trigonal RbBaMoF6 in P-31c was studied in r²SCAN+U, where its Mo atomic magnetic moment μ(Mo) equals 1.75 μ_B and its F atomic magnetic moment μ(F) equals 0.03 μ_B.

Na3CeCr2Se6 in C2/m was studied in r2SCAN meta-GGA, where its Ce atomic magnetic moment μ(Ce) equals 0.98 μ_B and its Cr atomic magnetic moment μ(Cr) equals 3.02 μ_B.

Within r2SCAN meta-GGA, NiTi4S8 in R-3m is found to have a Ni atomic magnetic moment μ(Ni) of 1.29 μ_B.

Within r²SCAN+U, rhombohedral BiMoF6 in R-3 is found to have a Mo atomic magnetic moment μ(Mo) of 1.77 μ_B.

Within r2SCAN meta-GGA, Ti6Fe5Pt in Cmmm is found to have a Pt atomic magnetic moment μ(Pt) of 0.13 μ_B.

Within r²SCAN+rVV10, monoclinic K2CeU2S6 in C2/m is found to have a Ce atomic magnetic moment μ(Ce) of 1.02 μ_B and a U atomic magnetic moment μ(U) of 2.25 μ_B.

Ba2PuAmO6 in Immm was studied in r²SCAN+U, where its Pu atomic magnetic moment μ(Pu) equals 3.49 μ_B and its Am atomic magnetic moment μ(Am) equals 4.59 μ_B.

Within r²SCAN+U, trigonal CsCaNpCl6 in P-31c is found to have a Np atomic magnetic moment μ(Np) of 3.70 μ_B.

Within r2SCAN meta-GGA, rhombohedral Cs2NpIr3O12 in R-3m is found to have a Np atomic magnetic moment μ(Np) of -1.03 μ_B.

Sc3Ni8Pd in R3m was studied in r2SCAN meta-GGA, where its Pd atomic magnetic moment μ(Pd) equals 0.04 μ_B.

cubic MnCo2 in Fd-3m was studied in r2SCAN meta-GGA, where its Mn atomic magnetic moment μ(Mn) equals 3.79 μ_B and its Co atomic magnetic moment μ(Co) equals 1.97 μ_B.

pyrochlore Lu2Mn2O7 was studied in r²SCAN+U, where its Mn atomic magnetic moment μ(Mn) equals 2.69 μ_B.

orthorhombic YZrFe6B4 in Pmmm was studied in r2SCAN meta-GGA, where its Y atomic magnetic moment μ(Y) equals -0.25 μ_B and its Zr atomic magnetic moment μ(Zr) equals -0.37 μ_B.

Within r2SCAN meta-GGA, tetragonal CoPd9Pt2 in P4/mmm is found to have a Co atomic magnetic moment μ(Co) of 2.35 μ_B and a Pt atomic magnetic moment μ(Pt) of 0.38 μ_B.

orthorhombic BaMnO4 (barium manganate) in P2_12_12_1 was studied in r²SCAN+U, where its Mn atomic magnetic moment μ(Mn) equals 0.83 μ_B.

BaLaNiO4 in I4mm was studied in r²SCAN+U, where its Ni atomic magnetic moment μ(Ni) equals 1.25 μ_B.

hexagonal La3CoTe in P6_3/m was studied in r²SCAN+rVV10, where its La atomic magnetic moment μ(La) equals 0.12 μ_B and its Co atomic magnetic moment μ(Co) equals 1.41 μ_B.

Within r²SCAN+rVV10, triclinic Ag3Cr(NH3)6(CN)6·2H2O in P-1 is found to have a Cr atomic magnetic moment μ(Cr) of 2.53 μ_B.

Within r2SCAN meta-GGA, Eu2Pd3Si in R-3m is found to have a Eu atomic magnetic moment μ(Eu) of 6.83 μ_B and a Si atomic magnetic moment μ(Si) of -0.04 μ_B.

tetragonal Mn2Fe2Co2GaAl in P-4m2 was studied in r2SCAN meta-GGA, where its Fe atomic magnetic moment μ(Fe) equals -1.74 μ_B and its Co atomic magnetic moment μ(Co) equals 1.48 μ_B.

Within r2SCAN meta-GGA, monoclinic Fe2Co2Al7 in C2/m is found to have a Fe atomic magnetic moment μ(Fe) of 2.00 μ_B and a Co atomic magnetic moment μ(Co) of 0.91 μ_B.

CrPaRuO6 in P-31c was studied in r²SCAN+U, where its Cr atomic magnetic moment μ(Cr) equals 2.34 μ_B and its Ru atomic magnetic moment μ(Ru) equals -1.08 μ_B.

Within r2SCAN meta-GGA, trigonal Ra3AmTa2O9 in P-3m1 is found to have an Am atomic magnetic moment μ(Am) of 5.84 μ_B and a Ta atomic magnetic moment μ(Ta) of 0.07 μ_B.

tetragonal NaAgMnI4 in I-4 was studied in r²SCAN+U+rVV10, where its Mn atomic magnetic moment μ(Mn) equals 4.52 μ_B.